Simulation summary

C4H6O4Zn (P21/c); r2SCAN+rVV10; EFG V_zz (Zn) 2.02 ×10²¹ V/m²; Zn-site field-gradient asymmetry parameter 0.78; Zn quadrupolar coupling constant C_Q (absolute value) 5.95 MHz; frequency of the uppermost Zn NQR line 1.63 MHz
C13H16ClCuN3O3 (P-1); r2SCAN+rVV10; EFG V_zz (Cu) -13.4 ×10²¹ V/m²; Cu-site field-gradient asymmetry parameter 0.12; Cu quadrupolar coupling constant C_Q (absolute value) 71.3 MHz; frequency of the uppermost Cu NQR line 35.7 MHz; EFG V_zz (Cl) -3.57 ×10²¹ V/m²; Cl-site field-gradient asymmetry parameter 0.74
NiTeF₆ (R-3); r2SCAN+U; EFG V_zz (F) 12.3 ×10²¹ V/m²; F-site field-gradient asymmetry parameter 0.25
Ba2Ti3Ru4O18 (P21/c); r²SCAN; EFG V_zz (Ba) 3.85 ×10²¹ V/m²; Ba-site field-gradient asymmetry parameter 0.98; Ba quadrupolar coupling constant C_Q (absolute value) 22.0 MHz; frequency of the uppermost Ba NQR line 12.6 MHz